Calculated properties

Calculations on the (100) LuFe₄Ge₂ surface (space group No. 136) (10.5 Å film) with DFT-PBEsol yield a vacuum work function of 4.6 eV.

With DFT-r2SCAN, we obtain for the (001) Mg₅Rh₆Cu surface (space group No. 71) (6.5 Å film) a vacuum work function of 4.4 eV.

Calculations on the (110) TiVMoCo surface (space group No. 99) (10.6 Å film) with optB86b-vdW yield a vacuum work function of 4.5 eV.

Calculations on the (100) TiSiNbGe₃ surface (space group No. 5) (8.6 Å film) with DFT-PBEsol yield a vacuum work function of 4.4 eV.

With MS0, we obtain for the (110) surface of Au8Sb (space group I4/mmm) (12.6 Å film) a vacuum work function of 5.1 eV.

Calculations on the (110) Ti₂MoAu surface (space group No. 225) (6.7 Å film) with HISS yield a vacuum work function of 4.6 eV.

Calculations on I on the S site (site 1 of 5) in a sheet of TiMo₂S₅Se (1 in 15) with WC (remark: doubtful) yield a vacuum work function of 5.5 eV.

Calculations on the (001) Nb₂V₂C₃ surface (space group No. 12) (14.9 Å film) with vdW-DF2 yield a vacuum work function of 4.2 eV.

With DFT-PBEsol, we obtain for the (001) Ca₂Pd₆Sb surface (space group No. 12) (12.1 Å film) a vacuum work function of 4.7 eV.

Calculations on the (001) Mg₂La₂Sb₂N surface (space group No. 139) (8.0 Å film) with DFT (LDA) yield a vacuum work function of 2.4 eV.

Calculations on the (110) MoRh₂Al surface (space group No. 123) (6.0 Å film) with DFT-r2SCAN yield a vacuum work function of 4.7 eV.

Calculations on a film, in (110) orientation, of MgIrZn (about 9 Å thick, with Cd for the outermost Mg) with WC yield a vacuum work function of 4.7 eV.

With DFT-HSE06, we obtain for Sc substituting for Zr (next to 3 S and 3 Se) in a sheet of Zr2TiS3Se3 (1 in 6) (remark: doubtful) a vacuum work function of 6.7 eV.

With r2SCAN+D3(BJ), we obtain for a two-dimensional structure of WSnS₄ (space group No. 12) (1 layer) a vacuum work function of 6.0 eV.

With MS-B86bl, we obtain for the (10-10) Sr₆RhSb₂ surface (space group No. 189) (22.5 Å film) a vacuum work function of 2.3 eV.

With DFT-HSE06, we obtain for the (10-10) Mo₃Co₃Al₂ surface (space group No. 155) (6.0 Å film) a vacuum work function of 4.5 eV.